HSE06 (partly with r2SCAN force constants) + T-matrix and Boltzmann transport run on 3C-SiC (space group F-43m), Pt on C's site, charge +1, 1 unpaired electron, no free-carrier scattering, 1e20 defects/cm³ (remark: the same calculation in r2SCAN missed its lab check on dopants that give free carriers; the defect's scattering is probably a little low; leaves out scattering by the defect's spin or reorientation; from a small supercell, whose images affect the defect strongly) finished: decrease in the lattice contribution to the thermal conductivity at 300 K = 71 %, defect contribution to the thermal resistivity at 300 K = 4.6 m K/kW
r2SCAN + T-matrix and Boltzmann transport run on diamond cubic Si (space group Fd-3m), interstitial As, charge +1, no free-carrier scattering, 1e20 defects/cm³ (remark: this method missed its lab check on dopants that give free carriers) finished: decrease in the lattice contribution to the thermal conductivity at 300 K = 65 %, defect contribution to the thermal resistivity at 300 K = 11 m K/kW
HSE06 (partly with r2SCAN force constants) + T-matrix and Boltzmann transport run on C (space group Fd-3m), interstitial F, neutral, 1 unpaired electron, 1e20 defects/cm³ (remark: the same calculation in r2SCAN missed its lab check; leaves out scattering by the defect's spin or reorientation; from a small supercell, whose images affect the defect strongly; rough, as an atom is too loosely held to be harmonic) finished: decrease in the lattice contribution to the thermal conductivity at 300 K = 66 %, defect contribution to the thermal resistivity at 300 K = 0.73 m K/kW